First-principles data

crystal; system; theory; remark; result
amorphous-phase GeSe; reaction Ge-Se + HCl → Ge-Cl + H-Se of one molecule with one Ge-Se bond, one representative reaction site, 2.4 Å bond, target Ge linked to 2 Se and 2 Ge, leaving-group Se linked to 2 Ge at 96° to that bond; r2SCAN+rVV10; "a learned potential made the glass; other bonds change too; the highest of 2 saddles; rough, as the saddle's unstable mode wasn't resolved; the attacked bond doesn't fully break"; zero-point correction to E_TS, with the free gas and the empty glass as reference 0.03 eV
Ge(110), with one H on each top Ge atom; etch step (*Ge)(*GeH)2GeH + Br(g) → (*Ge)(*GeH)2Ge• + HBr(g) (Br• taking H), 1.36 nm² cell; r2SCAN+rVV10; "other bonds change too; the etchant has already bound at the start; the saddle covers only a later part of the step; the saddle may be that of another motion; without the halogen atom's spin-orbit coupling"; vibrational zero-point correction to the saddle-point energy relative to the infinitely separated reactants 0.00 eV
amorphous-phase Nb2O5; reaction Nb-O + NH3 → Nb-NH2 + H-O of one molecule with one Nb-O bond, for one 1.86 Å Nb–O bond selected for low product energy, attacked Nb coordinated by 5 O, leaving O by 2 Nb, Nb–O–Nb angle 110°; r2SCAN+rVV10; "a learned potential made the glass; other bonds change too; the attacked bond doesn't fully break; counted from a lower form of the glass"; "zero-point correction to E_TS, with the free gas and the empty glass as reference 0.00 eV; reaction-energy zero-point correction ΔZPE (free gas and pristine glass as reference) 0.10 eV"
otherwise H-passivated C(111) diamond surface; reaction H2O(g) → OH* + H* (dissociative adsorption) at two neighbouring top atoms (bare C and bare C), 0.88 nm² simulation cell; r2SCAN+rVV10; "a structure isn't fully relaxed; its electronic state is in doubt"; "ZPE contribution to the saddle-point energy relative to the separated reactants -0.02 eV; ΔZPE_ads before reaction 0.05 eV; zero-point energy correction to the reaction energy from the separated reactants to the product 0.20 eV"
amorphous-phase HfSiO4; reaction Si-O + CH3OH → Si-OCH3 + H-O of one molecule with one Si-O bond, at one 1.59 Å bond selected for low product energy, attacked Si coordinated by 4 O, leaving O by 1 Si and 1 Hf, Si–O–Hf angle 103°; r2SCAN+rVV10; "a learned potential made the glass; leaves out any barrier to the bond's final parting"; zero-point correction to E_TS, with the free gas and the empty glass as reference 0.01 eV
hydrogenated amorphous carbon (a-C:H) with 36% H (modelled as C96H54); reaction C-C + HBr → C-Br + H-C of one molecule with one C-C bond, at one 1.58 Å bond picked for a low transition state, with the attacked C bonded to 1 H and 2 C, and the leaving C to 4 C at angles of 91°, 113° and 133° to the bond; r2SCAN+rVV10; "the glass is a bond-switching model; the highest of 2 saddles"; zero-point correction to E_TS, with the free gas and the empty glass as reference -0.04 eV